{"compound": "CsCuCdSe2", "space_group": "Cmme", "method": "PBEsol", "directional harmonic mean hole mass ⟨1/m_h*⟩⁻¹ [m₀]": 0.992, "Hill shear modulus [GPa]": 9.36, "E_Hill [GPa]": 24.35, "ν_H": 0.301, "longitudinal sound speed in the polycrystalline material [km/s]": 2.459, "transverse wave speed c_T in a polycrystalline solid [km/s]": 1.311}
{"compound": "NaLiZnTe2 (11-20)", "space_group": "No. 156", "system": "slab thickness = 8.8 Å", "method": "PBEsol", "calculated min. direct gap [eV]": 1.886}
{"compound": "La6PSb5", "space_group": "No. 12", "method": "LDA", "calculated bandgap [eV]": 0.00}
{"compound": "MnPtAl (11-20)", "space_group": "No. 194", "system": "slab thickness = 4.3 Å", "method": "r²SCAN", "total magnetic moment per atom [μB per atom]": 1.40}
{"compound": "Mg2Cd5STe6", "space_group": "No. 8", "system": "neutral V_{Te} center (site 1 of 6), 28-atom supercell", "method": "r²SCAN", "average outward displacement of the defect's nearest neighbors [angstrom]": -0.231, "largest atomic shift in the host crystal [angstrom]": 0.875}
{"compound": "BiSb11Te12", "space_group": "C2/m", "system": "far pair", "method": "r2SCAN+D3(BJ)", "d_min(Bi–Bi) [angstrom]": 7.730}
{"compound": "FeNiGe4", "space_group": "No. 65", "method": "PBEsol+DMFT", "maximum long-time d-shell magnetic moment in the paramagnetic phase [μB]": 0.615, "highest instantaneous on-site magnetic moment of the d electrons [μB]": 1.726, "ratio of the quasiparticle effective mass to the band mass": 1.826}
{"compound": "Pt5Cu4", "space_group": "No. 139", "method": "MS-B86bl", "remark": "doubtful: it includes the strain energy of another functional's geometry", "formation energy from the elements [eV atom⁻¹]": -0.10}
{"compound": "PtAu2", "space_group": "P-3m1", "method": "TM", "density of states within about 0.2 eV of the Fermi energy [states/eV per atom]": 0.415, "⟨v_F⟩ [10⁵ m/s]": 8.161}
{"compound": "BaAu2Sn2 (100)", "space_group": "No. 129", "system": "slab thickness = 7.1 Å", "method": "r²SCAN", "work function Φ [eV]": 3.75}
{"compound": "Ge5Si", "space_group": "No. 12", "method": "PBEsol", "compression modulus [GPa]": 73}
{"compound": "Zn2OSe", "space_group": "I-42d", "system": "(110) surface, 3.6 Å film", "method": "r²SCAN", "calculated min. direct gap [eV]": 2.977}
{"compound": "Ca3Hg2As2P2", "space_group": "No. 8", "method": "r²SCAN", "formation energy from the elements [eV atom⁻¹]": -0.82}
{"compound": "Hf5Si3", "space_group": "P63/mcm", "system": "Ga substituting for Si, 1 in 12", "method": "PBEsol", "density of states within about 0.4 eV of the Fermi energy [states/eV per atom]": 0.475}
{"compound": "ordered In0.4Al0.6Sb", "space_group": "No. 119", "system": "neutral V_{Al} center (site 2 of 2), 30-atom supercell, referenced to the pure elements", "method": "PBEsol", "formation enthalpy [eV]": 2.35}
{"compound": "Zr6C5 (110)", "space_group": "No. 12", "system": "slab thickness = 4.7 Å", "method": "HSE06", "remark": "doubtful: it includes the strain energy of another functional's geometry", "surface energy per unit area [J/m²]": 2.69}